Simulation summary

Crystal, Symmetry, System, Functional, Remark, Result
GdIrIn, P31m, "Mn substituting for Ir (next to 6 Gd and 3 In), 1 in 9", r2SCAN, -, density of electronic states g(E) within roughly 0.4 eV on either side of the Fermi level 0.666 states/eV per atom; spin polarization near the Fermi level 2.47 %; total magnetization of the cell 69.83 μ_B; highest spin magnetic moment among all atomic sites 7.149 μ_B
In6P2As3Sb, Pmm2, "neutral In vacancy (site 2 of 4), 24-atom cell, from the pure elements", PET-OMAD-S (machine-learned potential), -, defect formation energy 3.66 eV
SrCaPI, "R3m, No. 160", "Br replacing I (BrI), 14.3% Br-doped", HSE06, -, calculated largest gap near E_F 2.412 eV; calculated E_gap (HOMO-LUMO) 2.412 eV
RhAg2Zn5, "I4/mmm, No. 139", "(100) surface plane, thickness t = 7.8 Å", r2SCAN, -, calculated energy band gap 0.00 eV
PdNiSn4, "P2_1/c, No. 14", "(010) surface plane, thickness t = 3.5 Å", HSE03, doubtful: it includes the strain energy of another functional's geometry, γ_surf 0.76 J/m^2
LaNi2In, "P6_3/mmc, No. 194", -, r2SCAN+SOC, -, density of electronic states g(E) within roughly 0.4 eV on either side of the Fermi level 0.690 states/eV per atom
Co3Pt, "I4/mmm, No. 139", -, r2SCAN, -, density of electronic states g(E) within roughly 0.4 eV on either side of the Fermi level 0.870 states/eV per atom; spin polarization near the Fermi level -73.62 %; highest spin magnetic moment among all atomic sites 2.073 μ_B
1T-SiTe2, -, "Na replacing Si (NaSi), 1 of 9 replaced", r2SCAN+rVV10, -, substitution energy E_sub -0.12 eV
NbRh4Al5, "P4/mmm, No. 123", "(110) surface plane, thickness t = 8.3 Å", r2SCAN, -, density of electronic states g(E) within roughly 0.2 eV on either side of the Fermi level 0.487 states/eV per atom
Ga5AlP4As2, "Pm, No. 6", "Pb replacing Ga (PbGa) (site 3 of 5), 5% Pb-doped", N12, -, calculated largest gap near E_F 0.949 eV; calculated E_gap (HOMO-LUMO) 0.000 eV
Ge3Si3C4, Imm2, "Ga substituting for Ge (site 1 of 3), 1 in 15", r2SCAN, -, length of lattice vector a 3.248 Å; cell length b 3.299 Å; c 23.97 Å; mean distance between the dopant and its 4 nearest neighbours 2.034 Å; volumetric strain based on volume per atom -0.088 %
ScZr3Cu4, "P4/mmm, No. 123", -, optB88-vdW, -, density of electronic states g(E) within roughly 0.2 eV on either side of the Fermi level 1.137 states/eV per atom